rev-vdW-DF2 gives SiCl2I2 adspecies on the Si termination of NiSi2(111) a zero-point energy change on adsorption of 0.02 eV, a net Bader charge on the adsorbate of -0.02 e, a work function change on adsorption (one adsorbate per 1.15 nm²) of -0.05 eV and a highest harmonic wavenumber of the adsorbate of 561 cm-1.
rev-vdW-DF2 gives CH4 adspecies on the Si termination of CoSi2(111) a zero-point energy change on adsorption of 0.02 eV, a net Bader charge on the adsorbate of -0.02 e, a work function change on adsorption (one adsorbate per 1.12 nm²) of -0.03 eV and a highest harmonic wavenumber of the adsorbate of 3057 cm-1.
rev-vdW-DF2 predicts that SiCl2 adsorbed on Si-terminated tetragonal WSi2(112) has a zero-point energy change on adsorption of 0.05 eV, a net Bader charge on the adsorbate of -0.10 e, a work function change on adsorption (one adsorbate per 1.24 nm²) of 0.30 eV and a highest harmonic wavenumber of the adsorbate of 510 cm-1.
rev-vdW-DF2 predicts that adsorbed F atom on NiAl(110) with mixed Al–Ni termination has a zero-point energy change on adsorption of 0.04 eV, a net Bader charge on the adsorbate of -0.88 e, a work function change on adsorption (one adsorbate per 0.94 nm²) of 0.50 eV and a highest harmonic wavenumber of the adsorbate of 555 cm-1.
rev-vdW-DF2 predicts that N2(ads) on Si-terminated MoSi2(112), tetragonal phase has a zero-point energy change on adsorption of 0.02 eV, a net Bader charge on the adsorbate of -0.04 e, a work function change on adsorption (one adsorbate per 1.24 nm²) of 0.00 eV and a highest harmonic wavenumber of the adsorbate of 2336 cm-1.
rev-vdW-DF2 gives Ni(EtCp)2 adsorbed on Ni(111) a zero-point energy change on adsorption of -0.05 eV, a net Bader charge on the adsorbate of 0.04 e, a work function change on adsorption (one adsorbate per 1.32 nm²) of -1.38 eV and a highest harmonic wavenumber of the adsorbate of 3154 cm-1.
rev-vdW-DF2 predicts that adsorbed HF on W(110) has a zero-point energy change on adsorption of 0.01 eV, a net Bader charge on the adsorbate of -0.11 e, a work function change on adsorption (one adsorbate per 1.14 nm²) of -0.01 eV and a highest harmonic wavenumber of the adsorbate of 3130 cm-1.
rev-vdW-DF2 gives Ir(acac)3 adsorbed on Si-terminated IrSi(011) (axes b < a < c) (acac: acetylacetonate) a zero-point energy change on adsorption of 0 eV, a net Bader charge on the adsorbate of -0.95 e, a work function change on adsorption (one adsorbate per 1.57 nm²) of -1.07 eV and a highest harmonic wavenumber of the adsorbate of 3106 cm-1.
rev-vdW-DF2 predicts that adsorbed cyclo[CH(CH2CH3)CH2CH2CH2CH2] on the Ni-terminated δ-Ni2Si(100) surface (axes b < a < c) has a zero-point energy change on adsorption of -0.06 eV, a net Bader charge on the adsorbate of 0.02 e, a work function change on adsorption (one adsorbate per 1.05 nm²) of -0.74 eV and a highest harmonic wavenumber of the adsorbate of 3021 cm-1.
rev-vdW-DF2 predicts that Ru(CH2CHCHCH2)(PhEt) adsorbed on Ru(10-11) (PhEt: ethylbenzene) has a zero-point energy change on adsorption of -0.21 eV, a net Bader charge on the adsorbate of -0.66 e, a work function change on adsorption (one adsorbate per 1.59 nm²) of -1.05 eV and a highest harmonic wavenumber of the adsorbate of 3066 cm-1.
rev-vdW-DF2 gives AlCl3 adsorbed on Al/Ir-terminated IrAl(110) a zero-point energy change on adsorption of 0.02 eV, a net Bader charge on the adsorbate of -0.06 e, a work function change on adsorption (one adsorbate per 1.02 nm²) of 0.59 eV and a highest harmonic wavenumber of the adsorbate of 522 cm-1.
rev-vdW-DF2 gives AlH2(CH3) on the Al/Co-terminated (110) surface of CoAl a zero-point energy change on adsorption of 0.02 eV, a net Bader charge on the adsorbate of 0.45 e, a work function change on adsorption (one adsorbate per 0.91 nm²) of -0.40 eV and a highest harmonic wavenumber of the adsorbate of 3024 cm-1.
rev-vdW-DF2 predicts that CH3C(CH2)OH adspecies on the Al termination of RuAl(100) has a zero-point energy change on adsorption of -0.03 eV, a net Bader charge on the adsorbate of -1.60 e, a work function change on adsorption (one adsorbate per 1.07 nm²) of 0.06 eV and a highest harmonic wavenumber of the adsorbate of 3519 cm-1.
rev-vdW-DF2 predicts that SiBrCl3 adsorbed on Si-terminated C49-TiSi2(021) (axes a < c < b) has a zero-point energy change on adsorption of 0.02 eV, a net Bader charge on the adsorbate of -0.05 e, a work function change on adsorption (one adsorbate per 1.36 nm²) of -0.05 eV and a highest harmonic wavenumber of the adsorbate of 586 cm-1.
rev-vdW-DF2 predicts that adsorbed O3 on Rh(211) (remark: some starts fell apart, so it may be short-lived) has a zero-point energy change on adsorption of -0.01 eV, a net Bader charge on the adsorbate of -0.70 e, a work function change on adsorption (one adsorbate per 1.07 nm²) of 0.47 eV and a highest harmonic wavenumber of the adsorbate of 781 cm-1.
rev-vdW-DF2 gives adsorbed CH3CH2CH3 on Mo(111) a zero-point energy change on adsorption of 0 eV, a net Bader charge on the adsorbate of -0.05 e, a work function change on adsorption (one adsorbate per 1.2 nm²) of -0.39 eV and a highest harmonic wavenumber of the adsorbate of 3005 cm-1.